Simulation summary

SeTeW, freestanding sheet | PBEsol (remark: doubtful) | VBM depth below vacuum: 5.33 eV
ordered In0.5Ga0.5S (Pmn21, No. 31), (100) facet, film thickness 9.4 Å | PBEsol | VBM depth below vacuum: 5.76 eV